DFT results

| crystal | system | functional | remark | result |
|---|---|---|---|---|
| Ca₀.₅Pb₀.₅SnO₃/KNb₀.₂₅Sb₀.₇₅O₃ heterojunction, strained to PrScO₃ (001) | - | a dielectric-dependent hybrid with spin–orbit coupling | - | valence-band offset (Ca₀.₅Pb₀.₅SnO₃ minus KNb₀.₂₅Sb₀.₇₅O₃) 0.877 eV; computed band gap of Ca₀.₅Pb₀.₅SnO₃ 3.302 eV; computed band gap of KNb₀.₂₅Sb₀.₇₅O₃ 2.754 eV |
| WSi₂ in contact with Si(110), with interfacial Cl | - | r²SCAN with HSE06 band edges | this method failed its lab check | n-SBH 0.35 eV; p-SBH 0.77 eV |
| ZnGa₂Te₄(100) (I4̄) contacted by Pt(100) (Fm3̄m) | - | r²SCAN+rVV10 with HSE06 band edges | this method failed a lab check: a barrier's change between two metals on one substrate | n-SBH 1.32 eV; p-SBH 0.22 eV |
| P-3m1 CaMg2As2(0001) on Fm-3m CsH(100) | - | r²SCAN+rVV10 with HSE06 band edges | - | valence-band offset (CaMg₂As₂ minus CsH) 1.91 eV; conduction-band offset (CaMg₂As₂ minus CsH) 0.53 eV |
| CdS(0001)A (P6₃mc) contacted by Pa(110) (I4/mmm) | - | r²SCAN+rVV10 with HSE06 band edges | this method failed a lab check: a barrier's change between two metals on one substrate | n-SBH 0.32 eV; p-SBH 1.87 eV |
| CuAu(101)/Si₂N₂O(010) (sinoite type) | - | r²SCAN+rVV10 | - | equilibrium interfacial distance d_0 1.65 Å |
| film of Nb₄AlC₃(0001) (P6₃/mmc) on GeTe(111) (Fm3̄m) | - | r²SCAN+rVV10 | - | shortest nearest-neighbour distance across the interface 2.68 Å; interface dipole 0.37 eV |
| single-layer ZrS₂ on an Ir(100) electrode | - | r²SCAN+rVV10 with HSE06 band edges | the sheet didn't stay whole; this method failed a lab check: a barrier's change between two contacts, against spectra | n-SBH 0.744 eV; p-SBH 1.242 eV |
| Ag(111) on ZrO2(−111) (baddeleyite structure) | - | r²SCAN+rVV10 with HSE06 band edges | - | n-SBH 1.44 eV |
| a-ZrO₂–WSi₃ interface | - | r²SCAN with HSE06 band edges | a learned potential made the glass; doubtful | p-SBH 3.971 eV |
| a-HfO₂–crystalline Y interface, with 4.5 O/nm² at the interface | - | DFT-r2SCAN | a learned potential made the glass; this method failed its lab check | metal gate effective work function 3.358 eV |
| AlSb/AlAs0.1875Sb0.8125 on GaSb(001) | - | HSE06 with spin–orbit coupling | - | conduction-band offset (AlAs₀.₁₈₇₅Sb₀.₈₁₂₅ minus AlSb) -0.113 eV; valence-band offset (AlSb minus AlAs₀.₁₈₇₅Sb₀.₈₁₂₅) 0.098 eV; computed band gap of AlSb 1.456 eV; computed band gap of AlAs₀.₁₈₇₅Sb₀.₈₁₂₅ 1.441 eV |
| Pt(001)/ZrO₂(001) (tetragonal zirconia structure) | - | r²SCAN+rVV10 with HSE06 band edges | - | n-SBH 2.00 eV |
| TaB in contact with GaN(101̄0) | - | r²SCAN with HSE06 band edges | this method failed its lab check | n-SBH 0.97 eV; p-SBH 2.18 eV |
| film of Ni₂Si(001) (Pnma) on As₂Se₃(010) (P2₁/c) | - | r²SCAN+rVV10 | - | shortest nearest-neighbour distance across the interface 2.27 Å; interface dipole -0.02 eV |
| H as an interstitial at the interface of NiGe(212) on Ge(001) | 1.55×10¹⁴ per cm² | DFT-r2SCAN | the Fermi level reaches a band edge; an idealized interface; this method failed its lab check | Schottky barrier height change for electrons relative to the clean interface -0.07 eV |
| a-HfSiO₄–crystalline Hf₃ZrN₄ interface | - | r²SCAN with HSE06 band edges | a learned potential made the glass; doubtful | p-SBH 3.118 eV |
| vertical PtSeTe/MoSeS heterostructure of monolayers | - | HSE06 with r²SCAN's spin-orbit shift | - | computed band gap of MoSeS 1.938 eV; computed band gap of PtSeTe 1.131 eV |
| P63/mmc Hf(0001) on R-3m RbHoO2(10-14) | - | r²SCAN+rVV10 | - | shortest nearest-neighbour distance across the interface 2.07 Å; interface dipole 4.36 eV |
| TaN in contact with F-terminated diamond(001) | - | r²SCAN with HSE06 band edges | this method failed its lab check | n-SBH 0.37 eV; p-SBH 4.92 eV |
| NbB in contact with AlN(0001) | - | r²SCAN with HSE06 band edges | this method failed its lab check | n-SBH 2.55 eV; p-SBH 3.06 eV |
| P6/mmm La10Si8O3(10-10) on I-42d SiO2(100) | - | r²SCAN+rVV10 with HSE06 band edges | this method failed a lab check: a barrier's change between two metals on one substrate | n-SBH 2.26 eV; p-SBH 5.57 eV |
| film of WC(112̄0) (P6̄m2) on Nb₂O₅(100) (C2/c) | - | r²SCAN+rVV10 | this method failed a lab check: work of separation | W_sep 2.33 J/m2 |
| GaP/AlGaP (87.5% Al) heterojunction, strained to GaP (001) | - | HSE06 with spin–orbit coupling | - | conduction-band offset (Al₀.₈₇₅Ga₀.₁₂₅P minus GaP) -0.534 eV; valence-band offset (GaP minus Al₀.₈₇₅Ga₀.₁₂₅P) 0.519 eV; computed band gap of GaP 2.218 eV; computed band gap of Al₀.₈₇₅Ga₀.₁₂₅P 2.203 eV |